Formula; Space group; Case; Method; Remark; Theoretical band gap Eg [eV]; expt.
orthorhombic IrSe2; Pnma, orthorhombic; on the r2SCAN structure; PBEsol with ACBN0's U's; -; 0.18; optical gap 1.0 eV (300 K, direct, approximate)
CsSmCdSe3; Cmcm; -; r2SCAN-L; 4f levels left out; 2.41; band gap 2.47 eV (single crystal, (010) face)